* the reaction Ru(EtCp)* + O* → Ru* + cyclo[C(CH2CH3)CHCH(O)CHCH]* on Ru(10-11): rev-vdW-DF2 (remark: this method missed its lab check; the path may rise further; only an estimate, as no saddle converged) activation barrier from reactants adsorbed at infinite separation 1.98 eV
* gas-phase dissociative ionization e⁻ + CH2OMe → HCHO⁺ + CH3 + 2 e⁻, parent molecule: methoxymethyl radical: ωB97M-V//ωB97X-D3(BJ) (remark: not checked against measurements) thermodynamic energy threshold E_thr at 0 K 11.13 eV
* lone tungsten (W) atom on free-standing pristine monolayer 1H-WSe2, lattice stretched 4% in both in-plane directions: HSE06+rVV10 on r²SCAN+rVV10 geometries (remark: not checked against measurements; the top is a crossing of two electronic states; a trap on the path costs more to leave; assumes that the spin changes freely) energy barrier for passing through the monolayer from the landing site 0.04 eV
* polar orthorhombic HfO2 (space group Pca2_1) with 12.5% of the cations replaced by La and 6.25% by W, stress-free, Hf26La4W2O64 SQS supercell, one configuration: r²SCAN+rVV10 cell volume per cation 34.77 Å3, average anion off-centering along the polar direction, relative to the fluorite sites 0.257 Å
* short-circuited metal-ferroelectric-metal capacitor of P4mm PbTiO3(001) with SrO-terminated SrRuO3(001) as the metal, 13 cation planes thick, ending in TiO2, cubic perovskite SrRuO3 strained to fit the film, abrupt single-domain model, polarity named as it started, planes counted from the interface that the polarization points away from: r²SCAN+rVV10 (remark: not checked against measurements; the film lost most of its polarization as it relaxed) polar cation–anion off-centring along the film normal in cation layer 13 0.04 Å
* a-InGaZnO4 (low density, 5.24 g/cc), O atom (neighbours Ga at 1.81 Å (which has 4 O), Zn at 1.91 Å (4 O), In at 2.13 Å (5 O); 2.66 Å from the defect) at interstitial H (charge -1; as H on metal; nearest metals In at 1.8 Å, Zn at 2.7 Å, Zn at 2.7 Å, Ga at 2.9 Å and Ga at 3.3 Å): DFT (r2SCAN) (remark: not checked against measurements; a learned potential made the glass; usually not the lowest form at this charge; without the cell's charged background, about 0.2 eV higher per unit of positive charge; with the core hole its sign may differ) ΔEB(O 1s, initial state) with respect to the pristine-film O average -0.52 eV, initial-state oxygen 1s core-electron binding energy minus that of the same atom without the defect -0.70 eV
* C15 LaPt2 (space group Fd-3m), r2SCAN structure: LAK + Boltzmann transport with a constant mean free path (remark: the same calculation in r2SCAN missed its lab check) weak-field ordinary Hall coefficient at 295 K 16.6 ×10⁻¹⁰ m³/C
* gas-phase dissociation ZrCl(NMe2) → Zr(NMe2) + Cl: CCSD(T)//ωB97X-D3(BJ) (remark: not checked against measurements; a ground state's spin is unsure) 0 K bond dissociation energy 5.08 eV
* CH3NC(CH3)NCH2* → CH3NC(CH3)NCH* + H* on Al/Co-terminated CoAl(110): r²SCAN+rVV10//rev-vdW-DF2 (remark: the same calculation in rev-vdW-DF2 missed its lab check; the slab's lower magnetic state isn't used) ETS − EIS, with the adsorbed reactant as initial state 0.19 eV, transition-state energy referenced to the vapour-phase reactant -3.18 eV
* interstitial C atom close to the interface between SiO2 and 4H-SiC(1-100), 1.1 Å into the amorphous SiO2 from interface 1, bonded to 1 C + 1 O at charge +2, bonded to 1 O + 2 Si at charge -2: HISS (remark: one site in one model; includes a wider rearrangement of the stack; the same calculation in HSE06 missed its lab check) effective U for charge state 0 0.91 eV
* clean Cu(111), tetrakis(dimethylamido)hafnium adsorbed on a full inhibitor layer of 1-hexyne (bound by BuCCH → C6H9* + ½ H2; 6.1 per nm²), less one molecule per cell,, in-plane cell area 1.48 nm², pressure of the gas 10 Pa: transition-state theory on rev-vdW-DF2//r²SCAN+rVV10 (remark: not checked against measurements; the reference layer relaxed to a lower form; with estimated vibrations) log₁₀ of the equilibrium fractional surface coverage of the undissociated molecule at 250 °C, reactions excluded -9.3
* Si(111) surface with its remaining dangling bonds terminated by H, reaction Br* + H* → HBr(g) (recombinative desorption) at two neighbouring top atoms (Ge-Br and Ge-H), 1.15 nm² surface cell: r²SCAN+rVV10 (remark: not checked against measurements) E_rxn to fully separated products 2.67 eV, energy change of reaction up to the adsorbed products 2.38 eV, desorption energy E_des (gaseous product) 0.29 eV